DFT results

Crystal & Space group & System & Theory & Remark & Result \\
\hline
RuIrCu2Al8 & P422 & - & HSE06 hybrid DFT & - & density of states within about 0.4 eV of the Fermi energy 0.360 states/eV per atom \\
Co2LiGe & P4/mmm & - & HSEsol & - & density of states within about 0.4 eV of the Fermi energy 0.277 states/eV per atom \\
Y2Ir4GeSi3 & P-4m2 & - & OFR2 & - & density of states within about 0.4 eV of the Fermi energy 0.459 states/eV per atom \\
Sn5HgSe6 & C2/m & neutral Sn vacancy (site 3 of 3), 36-atom cell & DFT (PBEsol) & - & density of states within about 0.4 eV of the Fermi energy 0.340 states/eV per atom \\
WMo3P6As2 & Cm & - & GAM & - & density of states within about 0.4 eV of the Fermi energy 0.192 states/eV per atom \\
TaW7 & P-4m2 & neutral W vacancy (site 3 of 3), 32-atom cell & r2SCAN+SOC & - & density of states within about 0.4 eV of the Fermi energy 0.530 states/eV per atom \\
PtNb$_{2}$S$_{4}$Se$_{2}$ & C2/m & - & r2SCAN+rVV10 & - & density of states within about 0.4 eV of the Fermi energy 0.157 states/eV per atom \\
IrNi & R-3m & - & r2SCAN+rVV10 & - & density of states within about 0.4 eV of the Fermi energy 1.330 states/eV per atom \\
Ba$_{2}$Au$_{5}$Sb$_{3}$ & P$\bar{4}$m2 & - & DFT (PBEsol) & - & density of states within about 0.4 eV of the Fermi energy 0.355 states/eV per atom \\
Sc$_{2}$AuAl$_{3}$ & R$\bar{3}$m & neutral Au$_{Sc}$, 24-atom cell & DFT (PBEsol) & - & density of states within about 0.4 eV of the Fermi energy 0.647 states/eV per atom \\
Ti$_{2}$Pt$_{3}$S$_{5}$Se$_{5}$ & P3m1 & - & r2SCAN+D3(BJ) & - & density of states within about 0.4 eV of the Fermi energy 0.236 states/eV per atom \\
Sc$_{3}$ZrCo$_{8}$ & R3m & Hf$_{Sc}$ (next to 12 Co, 1 Sc and 3 Zr), 1 in 9 & r2SCAN+rVV10 & - & density of states within about 0.4 eV of the Fermi energy 1.240 states/eV per atom \\
Cu$_{7}$In & Fm$\bar{3}$m & neutral V$_{In}$, 32-atom cell & vdW-DF2 & - & density of states within about 0.4 eV of the Fermi energy 0.326 states/eV per atom \\
ordered Co$_{2}$Si$_{0.5}$Ge$_{0.5}$ & Pmc2$_{1}$ & neutral Co$_{Si}$, 24-atom cell & DFT (PBEsol) & - & density of states within about 0.4 eV of the Fermi energy 1.026 states/eV per atom; degree of spin polarisation around E$_{F}$ -21.84 %; total magnetization of the cell 11.35 μ_B; maximum site-projected spin moment 1.724 μ_B \\
MnCoSn$_{4}$ & C2/m & Rh$_{Co}$, 1 in 4 & DFT (PBEsol) & - & density of states within about 0.4 eV of the Fermi energy 0.571 states/eV per atom; total magnetization of the cell 0.087 μ_B; maximum site-projected spin moment 3.411 μ_B \\
HfZr$_{4}$Se$_{7}$Te$_{3}$ & P3m1 & - & HSE06+D3(BJ) & doubtful: the average over energy may be far from the value at the Fermi level itself, and can even change the other way & density of states within about 0.4 eV of the Fermi energy 0.156 states/eV per atom \\
enargite-type Cu$_{3}$SbS$_{4}$ & - & Te$_{Sb}$, 1 in 4 & vdW-DF3-opt2 & - & density of states within about 0.4 eV of the Fermi energy 0.344 states/eV per atom \\
Nb$_{3}$In & Pm$\bar{3}$n & Au$_{In}$, 12.5% Au & r2SCAN+SOC & - & density of states within about 0.4 eV of the Fermi energy 1.196 states/eV per atom \\
Sc$_{5}$ZrSb$_{6}$ & C2/m & neutral V$_{Sc}$ (site 3 of 3), 48-atom cell & HSE06 hybrid DFT & - & density of states within about 0.4 eV of the Fermi energy 0.167 states/eV per atom \\
La$_{4}$BiAs$_{2}$ & P2$_{1}$/m & neutral Ne$_{i}$, 28-atom cell & r2SCAN meta-GGA & - & density of states within about 0.4 eV of the Fermi energy 0.700 states/eV per atom \\
Ni$_{3}$CuAl$_{4}$ & Pmmm & Au$_{Cu}$, 1 in 4 & DFT (PBEsol) & - & density of states within about 0.4 eV of the Fermi energy 0.342 states/eV per atom \\
La$_{2}$Pd$_{5}$Pt$_{3}$Al$_{6}$ & Pm & - & HSE06 hybrid DFT & - & density of states within about 0.4 eV of the Fermi energy 0.353 states/eV per atom \\
Si$_{4}$CGe$_{3}$ & P$\bar{4}$m2 & Sn$_{Ge}$ (site 1 of 2), 1 in 12 & AM05 & - & density of states within about 0.4 eV of the Fermi energy 0.114 states/eV per atom \\
Ti$_{6}$VSb$_{2}$ & P$\bar{6}$2m & Sn$_{Sb}$, 1 in 6 & r2SCAN meta-GGA & - & density of states within about 0.4 eV of the Fermi energy 0.964 states/eV per atom \\
LaPdZnGe$_{2}$ & I$\bar{4}$m2 & neutral V$_{Ge}$, 25-atom cell & HSE06 hybrid DFT & - & density of states within about 0.4 eV of the Fermi energy 0.299 states/eV per atom \\
Hf$_{5}$IrNi$_{2}$ & Fmmm & - & DFT-LDA & - & density of states within about 0.4 eV of the Fermi energy 1.007 states/eV per atom \\
PdSn$_{4}$ & C2/m & - & DFT (PBEsol) & - & density of states within about 0.4 eV of the Fermi energy 0.449 states/eV per atom \\
GeSiC$_{3}$ & Cm & neutral V$_{Ge}$ (site 1 of 2), 50-atom cell & r2SCAN+SOC & - & density of states within about 0.4 eV of the Fermi energy 0.112 states/eV per atom \\
MgRh$_{2}$Ga$_{4}$ & P4$_{2}$/mnm & neutral V$_{Rh}$, 28-atom cell & MVS & - & density of states within about 0.4 eV of the Fermi energy 0.353 states/eV per atom \\
Ru$_{2}$Al$_{3}$ & I4/mmm & - & r2SCAN meta-GGA & - & density of states within about 0.4 eV of the Fermi energy 0.292 states/eV per atom \\
La3RhAg2In3 & P31m & Sn substituting for In, 1 in 9 & r2SCAN meta-GGA & - & density of states within about 0.4 eV of the Fermi energy 0.799 states/eV per atom \\
La$_{3}$Bi$_{2}$Te & P$\bar{3}$m1 & neutral Te$_{i}$, 24-atom cell & r2SCAN meta-GGA & - & density of states within about 0.4 eV of the Fermi energy 0.332 states/eV per atom \\